crystal & symmetry & method & remark & result \\
\hline
Ag4Cd2Si2Se7S & Pm & AM05 & doubtful: it includes the strain energy of another functional's geometry & formation energy -0.35 eV atom⁻¹ \\
AuGeP & R3m, no. 160 & LDA & - & electron effective mass 0.15 m₀ \\